DFT results

DD-r2SCANH gives C₆H₃F₅O₃Se (space group P-1, no. 2) (under 0.5 GPa pressure) a calculated energy gap of 6.59 eV.
DFT-HSE06 gives Sc3CAs (space group Cmcm) a calculated energy gap of 0.00 eV.
HSE06+D3(BJ) gives HfPtTe4 (space group P2/m) a calculated energy gap of 0.00 eV.
DD-PBE0 gives BaLuTe₂F (space group P4/mmm, no. 123) a calculated energy gap of 1.59 eV.
PBEsol+DMFT predicts that V₄CrMn (space group P4/mmm, no. 123) (+2.4% biaxial strain parallel to (100)) has a calculated energy gap of 0.00 eV.
LDA+U predicts that Mg₄ZnCdO₆ (space group C2, no. 5) has a calculated energy gap of 2.25 eV.
HSE06+D3 predicts that ScSb₃Se₄TeS (space group Pm, no. 6) (under 4.5 GPa pressure) has a calculated energy gap of 0.39 eV.
HSE06+D3(BJ) predicts that TaNb₂ReS₈ (space group P-6m2, no. 187) has a calculated energy gap of 0.00 eV.
GW (G0W0@HSE06) predicts that SrGaSiH (space group P3m1, no. 156) ((10-10)-plane biaxial strain: +2.4%, cell clamped out of plane) has a calculated energy gap of 1.12 eV.
DFT-PBEsol gives ScYAl2N4 (space group Cmmm) (at 6 GPa) a calculated energy gap of 0.60 eV.
DFT-HSE06 predicts that Fe7Ni3 (space group C2/m) (-1% uniaxial strain along [001]) has a calculated energy gap of 0.00 eV.
DFT-r2SCAN predicts that Zr₃In (space group P6₃/mmc, no. 194) (cell parameters taken from Ti₃In) has a calculated energy gap of 0.00 eV.